Crystal & Symmetry & Method & Rigidity modulus [GPa] & Elastic modulus (E) [GPa] & Poisson's coefficient ν & Theoretical density [g/cm3] & Modulus of hydrostatic compression [GPa] & Universal anisotropy \\
\hline
LaCoN$_3$ & C2/m, #12 & r2SCAN meta-GGA & 22.3 & 61.4 & 0.37 & 5.07 & 79.9 & 3.2 \\